According to PBEsol+DMFT, perovskite CaCrO3 (remark: not the ground state) has a max. long-lived d moment (PM state) of 1.811 Bohr magnetons, a max. instantaneous d moment of 2.311 Bohr magnetons and a mass enhancement factor of 3.442.
According to SOGGA, neutral Ta on the Ir site (Ta(Ir)) (site 1 of 2) in TaWIr6 intermetallic (#123) (32-atom simulation cell, with respect to the elemental phases) (remark: doubtful: it includes the strain energy of another functional's geometry) has a defect formation energy of 0.17 eV.